initially bare AlN(10-10) with 4.3 N per nm² removed and 3 F put in place of each, 0.93 nm² cell | r²SCAN+rVV10 (remark: a rebuilt layer, which a real surface needn't reach) | initial-state mean Bader charge of the surface aluminum atoms that go on to bond 1 added F: 2.48 e | post-modification mean Bader charge of surface Al bound to 1 added F: 2.52 e | initial mean bond distance to back-bonded N neighbours, intact bonds, for surface Al that takes up 1 added F: 1.866 angstrom | avg. Al-N back bond length, modified surface, intact bonds, surface Al with 1 added F: 1.856 angstrom
elementary step SiH* → H* + Si* on the Si-terminated CoSi2(111) slab | rev-vdW-DF2 (remark: not checked against measurements) | reaction energy with each species adsorbed separately: 0.07 eV